First-principles data

At the PBEsol level, substitutional cobalt on the chromium site (12-fold site) in monoclinic LaCrOSe2 in #12 (sublattice concentration 1/6) shows a substitution energy of 1.67 eV.

At the MACE-MPA-0 (machine-learned potential) level, substitutional gallium on the aluminum site in orthorhombic TiCu6Al in #25 (sublattice concentration 1/4) shows a substitution energy of 0.44 eV.

According to LDA, Pb substituting for In (site 2 of 2) in In3AlAs4 in R-3m (1 in 12) (remark: doubtful: it includes the strain energy of another functional's geometry) has a substitution energy of 0.34 eV.

According to HSE06, substitutional phosphorus on the arsenic site (site 3 of 7) in monoclinic In6GaAs7 in #8 (sublattice concentration 1/21) has a substitution energy of 0.05 eV.

According to AM05, Au substituting for Ni in Heusler LiNi2Ge in Fm-3m (1 in 16) (remark: doubtful: it includes the strain energy of another functional's geometry) has a substitution energy of 0.66 eV.

According to PBEsol, substitutional aluminum on the boron site in tetragonal Sc2Rh4Pt2B in #139 (sublattice concentration 1/4) has a substitution energy of 2.52 eV.

According to PBEsol, substitutional cadmium on the gallium site in orthorhombic perovskite lanthanum gallium oxide (sublattice concentration 1/8) has a substitution energy of 4.41 eV.

At the SevenNet-0 (machine-learned potential) level, Cl substituting for O in MgHOF in Pnma (1 in 8) shows a substitution energy of 3.88 eV.

At the r2SCAN level, Ag substituting for Mo in Nb2TiMoC4 in I-4m2 (1 in 4) shows a substitution energy of 4.79 eV.

According to PET-OMat-S (machine-learned potential), substitutional silver on the platinum site (14-fold site) in tetragonal CaSc2Pt3 in #123 (sublattice concentration 1/12) has a substitution energy of 1.61 eV.

According to HSE06, substitutional gold on the nickel site in tetragonal Ir2CoNiAl4 in #123 (sublattice concentration 1/4) (remark: doubtful) has a substitution energy of 1.01 eV.

At the HSE06 level, Rh substituting for Pt in PtNi3CuAl3 in P4mm (1 in 4) (remark: doubtful: it includes the strain energy of another functional's geometry) shows a substitution energy of 0.06 eV.

According to SevenNet-0 (machine-learned potential), substitutional indium on the aluminum site in tetragonal WFe2Al in #123 (sublattice concentration 1/8) has a substitution energy of 1.71 eV.

At the MACE-MPA-0 (machine-learned potential) level, Br substituting for Ge in antifluorite Mg2Ge in Fm-3m (1 in 16) shows a substitution energy of 0.40 eV.

At the SevenNet-l3i5 (machine-learned potential) level, Ca substituting for Ta in TaMoN in P4/nmm (1 in 8) shows a substitution energy of 0.95 eV.

At the PBEsol level, substitutional titanium on the scandium site in monoclinic Mg9LaSc2 in #12 (sublattice concentration 1/6) shows a substitution energy of 1.07 eV.

At the r2SCAN+D3(BJ)-ATM level, substitutional tin on the gallium site (14-fold site) in cubic ScRuGa3 in #221 (sublattice concentration 1/18) shows a substitution energy of -0.05 eV.

At the HSE06 level, substitutional fluorine on the oxygen site in cubic Y2Sc6O in #225 (sublattice concentration 1/4) (remark: doubtful: it includes the strain energy of another functional's geometry) shows a substitution energy of 1.04 eV.

At the PBEsol level, Sb substituting for Ge in Si7C5Ge2 in Imm2 (1 in 4) shows a substitution energy of 1.11 eV.

According to LDA, Ge substituting for Ga in NiGaF6 in R-3 (1 in 4) (remark: doubtful: it includes the strain energy of another functional's geometry) has a substitution energy of -0.36 eV.

According to rev-vdW-DF2, Br substituting for Se (site 2 of 4) in Ge8S3Se4Te in Cm (1 in 12) has a substitution energy of 0.22 eV.

At the r2SCAN level, Cd substituting for Zn in Cu2ZnSnO4 in C2/m (1 in 4) shows a substitution energy of 0.77 eV.

At the r2SCAN level, substitutional iron on the nickel site (site 1 of 3) in orthorhombic Y4RhNi3 in #25 (sublattice concentration 1/12) shows a substitution energy of 1.22 eV.

At the r2SCAN level, substitutional chlorine on the sulfur site (site 2 of 2) in orthorhombic AgAlS2 (silver thioaluminate) in #33 (sublattice concentration 1/16) shows a substitution energy of 2.02 eV.

According to PBEsol, Sr substituting for Gd in GdNiO3 in R-3c (1 in 8) has a substitution energy of 2.42 eV.

According to PBEsol, Sn substituting for Ga in CsGaSe2 in C2/c (1 in 8) (remark: doubtful) has a substitution energy of 1.41 eV.

At the r2SCAN+rVV10 level, Mn substituting for Mo (8-fold site) in TaMo4 in I4/mmm (1 in 20) shows a substitution energy of 0.71 eV.

According to r2SCAN, substitutional aluminum on the indium site in cubic Ni3InN in #221 (sublattice concentration 1/8) has a substitution energy of -0.63 eV.

According to PBEsol, substitutional indium on the zinc site in tetragonal Rh2Zn in #139 (sublattice concentration 1/9) has a substitution energy of 0.16 eV.

At the HSE06 level, Mo substituting for V (8-fold site) in V3Ru5 in Pbam (1 in 12) (remark: doubtful: it includes the strain energy of another functional's geometry) shows a substitution energy of 1.49 eV.

According to PBEsol, substitutional hafnium on the scandium site (3-fold site) in hexagonal Sc3C2Sb in #194 (sublattice concentration 1/18) (remark: doubtful: the cells may differ in a second way, such as a distortion that only some of them made, so their differences needn't come from the stated change) has a substitution energy of -1.15 eV.

At the PBEsol level, Mo substituting for Si in K2NiF4-type Ca2SiO4 in I4/mmm (1 in 5) shows a substitution energy of 4.25 eV.